Calculated properties

Within DFT-r2SCAN, Pd3Au2Sn (Cmmm) is found to have a reflectance (450 nm) of 49 %, a reflectance (550 nm) of 55 %, a reflectance (633 nm) of 62 % and a reflectance (650 nm) of 62 %.

Within DFT-r2SCAN, MoSi2-type AlAu2 is found to have a reflectance (450 nm) of 59 %, a reflectance (550 nm) of 59 %, a reflectance (633 nm) of 66 % and a reflectance (650 nm) of 67 %.

Au3Ba2MgZn4 (P-4m2) was studied in DFT-r2SCAN, where its reflectance (450 nm) equals 58 %, its reflectance (550 nm) equals 65 %, its reflectance (633 nm) equals 70 % and its reflectance (650 nm) equals 69 %.

AlBaIn (Pnma) was studied in DFT-r2SCAN, where its reflectance (450 nm) equals 62 %, its reflectance (550 nm) equals 57 %, its reflectance (633 nm) equals 58 % and its reflectance (650 nm) equals 58 %.